Calculated properties

[transition-state theory on RPBE//r²SCAN+rVV10] bare Co(0001), reaction MoCl4* → MoCl3* + Cl* (further dissociation; following MoCl5 → MoCl4* + Cl*; the grafted Mo is bonded to seven Co of the surface), 0.84 nm² cell (remark: not checked against measurements): log10 of the rate constant of crossing the barrier in s⁻¹ (100 °C) = 11.2, log10 of the rate constant of crossing the barrier in s⁻¹ (200 °C) = 11.6, log10 of the rate constant of crossing the barrier in s⁻¹ (300 °C) = 11.8, log10 of the rate constant of crossing the barrier in s⁻¹ (400 °C) = 12.0
[transition-state theory on RPBE//r²SCAN+rVV10] clean Cu(111), reaction Cl* + SiMe3* → SiMe3Cl (ligand's removal by a reducing agent's fragment; following SiMe3Cl → SiMe3* + Cl*; the grafted Si is bonded to three Cu of the surface), 0.88 nm² supercell (remark: not checked against measurements): log10 of the rate constant of crossing the barrier in s⁻¹ (100 °C) = -0.6, log10 of the rate constant of crossing the barrier in s⁻¹ (200 °C) = 2.3, log10 of the rate constant of crossing the barrier in s⁻¹ (300 °C) = 4.1, log10 of the rate constant of crossing the barrier in s⁻¹ (400 °C) = 5.5
[transition-state theory on HSE06-D3(BJ)//r²SCAN+rVV10] otherwise clean Si(001)-2×1 with an in-plane strain of −3.0%, reaction BH2* → BH* + H* (decomposition of an adsorbed fragment; the group's H moves to a surface Si atom that is three or more bonds from its site, and its B atom bonds to a surface Si atom that is two bonds from its site) at the two atoms of one dimer (Si-BH2 and Si-H), 2.22 nm² supercell (remark: r2SCAN+rVV10 missed its lab check on barriers; a state with two lone dangling bonds may have a lower, spin-polarized form; the surface rearranged as it relaxed): log10 of the rate constant of crossing the barrier in s⁻¹ (400 °C) = -0.6, log10 of the rate constant of crossing the barrier in s⁻¹ (600 °C) = 2.7, log10 of the rate constant of crossing the barrier in s⁻¹ (800 °C) = 4.7, log10 of the rate constant of crossing the barrier in s⁻¹ (1000 °C) = 6.2
[transition-state theory on HSE06-D3(BJ)//r²SCAN+rVV10] bare monoclinic HfO2(-111), ligand transfer O* + BF3 → O-BF2* + F*, which hands F to a top Hf atom (originally bonded to 6 O), 1.31 nm² cell (remark: not checked against measurements; a higher saddle may lie on the way; the saddle covers only a later part of the step): log10 of the rate constant of crossing the barrier in s⁻¹ (from the adsorbed state, 150 °C) = 8.2, log10 of the rate constant of crossing the barrier in s⁻¹ (from the adsorbed state, 250 °C) = 9.3, log10 of the rate constant of crossing the barrier in s⁻¹ (from the adsorbed state, 350 °C) = 9.9
[transition-state theory on HSE06-D3(BJ)//r²SCAN+rVV10] otherwise clean Ge(001)-2×1, reaction SiH3* → SiH2* + H* (decomposition of an adsorbed fragment; the group's H moves to a surface Ge atom that is bonded to its site, and its Si atom bonds to a surface Ge atom that is bonded to its site) at neighbouring atoms of two dimers in one row (Ge-SiH3 and Ge-H), 2.56 nm² cell (remark: r2SCAN+rVV10 missed its lab check on barriers; a state with two lone dangling bonds may have a lower, spin-polarized form): log10 of the rate constant of crossing the barrier in s⁻¹ (300 °C) = 7.0, log10 of the rate constant of crossing the barrier in s⁻¹ (400 °C) = 7.7, log10 of the rate constant of crossing the barrier in s⁻¹ (500 °C) = 8.3
[transition-state theory on RPBE//r²SCAN+rVV10] otherwise H-covered Si(001)-2×1, with one P atom in the nearest like top site that isn't bonded to the site, reaction Cl* + H* → HCl(g) (recombinative desorption) at neighbouring atoms of two dimers in one row (Si-Cl and Si-H), no H on P, 2.36 nm² cell (remark: r2SCAN+rVV10 missed its lab check on barriers; a lower path may exist; the products lie above the transition state): log10 of the rate constant of crossing the barrier in s⁻¹ (400 °C) = -6.0, log10 of the rate constant of crossing the barrier in s⁻¹ (600 °C) = -1.4, log10 of the rate constant of crossing the barrier in s⁻¹ (800 °C) = 1.5, log10 of the rate constant of crossing the barrier in s⁻¹ (1000 °C) = 3.4
[transition-state theory on ωB97M-V//r²SCAN+rVV10] β-Si3N4(0001) with a NH2 coverage of 6.0 nm⁻² and a NH coverage of 6.0 nm⁻², etch step (*N)2(*NH)Si(NH2) + HF(g) + NH3(g) → (*N)(*NH)SiF(NH2) + *NH + NH3(g) (HF breaking the Si-N back bond (to *N), with NH3 as the proton's relay), 1.50 nm² supercell (remark: r2SCAN+rVV10 missed its lab check on barriers): log10 of the rate constant of crossing the barrier in s⁻¹ (from the adsorbed state, 25 °C) = -16.9, log10 of the rate constant of crossing the barrier in s⁻¹ (from the adsorbed state, 250 °C) = -4.4, log10 of the rate constant of crossing the barrier in s⁻¹ (from the adsorbed state, 600 °C) = 2.2
[transition-state theory on ωB97M-V//r²SCAN+rVV10] H-covered Si(001)-2×1, with its top three layers of Ge, reaction H* + H* → H2(g) (recombinative desorption; both atoms leave one Ge atom) with both atoms from the first of two neighbouring top atoms that aren't dimerised (GeH-H and GeH-H), 2.36 nm² supercell (remark: r2SCAN+rVV10 missed its lab check on barriers): log10 of the rate constant of crossing the barrier in s⁻¹ (400 °C) = 0.6, log10 of the rate constant of crossing the barrier in s⁻¹ (600 °C) = 3.6, log10 of the rate constant of crossing the barrier in s⁻¹ (800 °C) = 5.5, log10 of the rate constant of crossing the barrier in s⁻¹ (1000 °C) = 6.8
[transition-state theory on RPBE//r²SCAN+rVV10] α-cristobalite SiO2(101) with 4.9 single silanols per nm², reaction O-Hf(NEt2)3* → O-Hf(NEt2)(NEtCHMe)* + HNEt2 (hydrogen transfer between ligands; following O-H* + Hf(NEt2)4 → O-Hf(NEt2)3* + HNEt2; the grafted Hf is bonded to one O and one OH of the surface), 1.63 nm² cell (remark: not checked against measurements; the products lie above the transition state): log10 of the rate constant of crossing the barrier in s⁻¹ (100 °C) = -5.8, log10 of the rate constant of crossing the barrier in s⁻¹ (200 °C) = -1.8, log10 of the rate constant of crossing the barrier in s⁻¹ (300 °C) = 0.8, log10 of the rate constant of crossing the barrier in s⁻¹ (400 °C) = 2.6
[transition-state theory on RPBE//r²SCAN+rVV10] otherwise clean In0.5Ga0.5P(110) surface, reaction H* + H* → H2(g) (recombinative desorption) at two bonded surface atoms (Ga-H and P-H), 1.36 nm² supercell (remark: r2SCAN+rVV10 missed its lab check on barriers; a higher saddle may lie on the way; one random arrangement of the alloy): log10 of the rate constant of crossing the barrier in s⁻¹ (400 °C) = 2.4, log10 of the rate constant of crossing the barrier in s⁻¹ (550 °C) = 4.4, log10 of the rate constant of crossing the barrier in s⁻¹ (700 °C) = 5.8
[transition-state theory on HSE06-D3(BJ)//r²SCAN+rVV10] GaAs(110), with one OH on each top Ga and one H on each top As, etch step *Ga + *OH + HBr(g) → *Ga-Br + H2O(g) (HBr turning OH into H2O), 1.35 nm² supercell (remark: not checked against measurements; a higher saddle may lie on the way; the saddle covers only a later part of the step; the surface is metastable, as it has a lower form): log10 of the rate constant of crossing the barrier in s⁻¹ (from the start of the path, 25 °C) = 10.6, log10 of the rate constant of crossing the barrier in s⁻¹ (from the start of the path, 250 °C) = 11.2, log10 of the rate constant of crossing the barrier in s⁻¹ (from the start of the path, 600 °C) = 11.6
[transition-state theory on r²SCAN+rVV10] otherwise clean Al0.25Ga0.75N(10-10) surface, reaction CH3* + H* → CH4(g) (recombinative desorption) at two bonded surface atoms (Ga-CH3 and N-H), 1.29 nm² supercell (remark: this method missed its lab check on barriers; one random arrangement of the alloy): log10 of the rate constant of crossing the barrier in s⁻¹ (700 °C) = 1.0, log10 of the rate constant of crossing the barrier in s⁻¹ (900 °C) = 3.0, log10 of the rate constant of crossing the barrier in s⁻¹ (1100 °C) = 4.5
[transition-state theory on r²SCAN+rVV10] hydrogen-covered Si(001)-(2×1) surface, apart from the reaction site, with one antimony atom in the nearest equivalent top-layer site that has no bond to the reaction site, reaction Cl* + H* → HCl(g) (recombinative desorption) at the two atoms of one dimer (Si-Cl and Si-H), bare Sb (no H), cell area 2.36 nm² (remark: this method missed its lab check on barriers; the products lie above the transition state; the saddle may be that of another motion): log10 of the rate constant of crossing the barrier in s⁻¹ (400 °C) = -6.3, log10 of the rate constant of crossing the barrier in s⁻¹ (600 °C) = -1.4, log10 of the rate constant of crossing the barrier in s⁻¹ (800 °C) = 1.6, log10 of the rate constant of crossing the barrier in s⁻¹ (1000 °C) = 3.7
[transition-state theory on r²SCAN+rVV10] clean Si(001)-2×1, with its top layer of Ge, reaction N (adatom) + Ge (top layer) → N (top layer) + Ge (adatom) (an adatom's exchange into the top layer), 2.36 nm² cell (remark: not checked against measurements): log10 of the rate constant of crossing the barrier in s⁻¹ (400 °C) = 10.0, log10 of the rate constant of crossing the barrier in s⁻¹ (600 °C) = 10.5, log10 of the rate constant of crossing the barrier in s⁻¹ (800 °C) = 10.9, log10 of the rate constant of crossing the barrier in s⁻¹ (1000 °C) = 11.1
[transition-state theory on rev-vdW-DF2//r²SCAN+rVV10] Cl-covered W(110) (0.9 Cl atoms per nm² on the terrace), etch step *WO2Cl + *Cl → WO2Cl2(g) (the W is an adatom, and takes Cl from the terrace), 1.13 nm² supercell (remark: not checked against measurements; a higher saddle may lie on the way; the products lie above the transition state): log10 of the rate constant of crossing the barrier in s⁻¹ (from an intermediate, 25 °C) = -0.7, log10 of the rate constant of crossing the barrier in s⁻¹ (from an intermediate, 250 °C) = 5.1, log10 of the rate constant of crossing the barrier in s⁻¹ (from an intermediate, 600 °C) = 8.1
[transition-state theory on r²SCAN+rVV10] Ir(111) with 5.9 Cl per nm² on its terrace, etch step *IrCl2 + *Cl → IrCl3(g) (the Ir is an adatom, and takes Cl from the terrace), 1.02 nm² cell (remark: not checked against measurements; the products lie above the transition state): log10 of the rate constant of crossing the barrier in s⁻¹ (25 °C) = 7.2, log10 of the rate constant of crossing the barrier in s⁻¹ (250 °C) = 9.4, log10 of the rate constant of crossing the barrier in s⁻¹ (600 °C) = 10.7
[transition-state theory on rev-vdW-DF2//r²SCAN+rVV10] non-crystalline Ta2O5 with 4.7 surface OH per nm², reaction O-H* + AlEt3 → O-AlEt2* + C2H6 (first ligand exchange), 1.27 nm² supercell (remark: r2SCAN+rVV10 missed its lab check on barriers; one patch of a glass that a learned potential made): log10 of the rate constant of crossing the barrier in s⁻¹ (from the adsorbed state, 100 °C) = 9.9, log10 of the rate constant of crossing the barrier in s⁻¹ (from the adsorbed state, 200 °C) = 10.3, log10 of the rate constant of crossing the barrier in s⁻¹ (from the adsorbed state, 300 °C) = 10.5, log10 of the rate constant of crossing the barrier in s⁻¹ (from the adsorbed state, 400 °C) = 10.6
[transition-state theory on RPBE//r²SCAN+rVV10] hydroxylated wurtzite ZnO(0001) (5.6 bridging OH nm⁻²), reaction O-H* + SnI4 → O-SnI3* + HI (first ligand exchange), 1.08 nm² supercell (remark: r2SCAN+rVV10 missed its lab check on barriers; the polar slab has an unscreened field): log10 of the rate constant of crossing the barrier in s⁻¹ (from an intermediate, 100 °C) = -10.0, log10 of the rate constant of crossing the barrier in s⁻¹ (from an intermediate, 200 °C) = -5.3, log10 of the rate constant of crossing the barrier in s⁻¹ (from an intermediate, 300 °C) = -2.2, log10 of the rate constant of crossing the barrier in s⁻¹ (from an intermediate, 400 °C) = 0.0
[transition-state theory on r²SCAN+rVV10] clean Mo(110), reaction Cl* + AlMe2* → AlMe2Cl (ligand's removal by a reducing agent's fragment; following AlMe2Cl → AlMe2* + Cl*; the grafted Al is bonded to three Mo of the surface), 1.12 nm² supercell (remark: not checked against measurements; the products lie above the transition state): log10 of the rate constant of crossing the barrier in s⁻¹ (100 °C) = 5.7, log10 of the rate constant of crossing the barrier in s⁻¹ (200 °C) = 7.1, log10 of the rate constant of crossing the barrier in s⁻¹ (300 °C) = 8.0, log10 of the rate constant of crossing the barrier in s⁻¹ (400 °C) = 8.6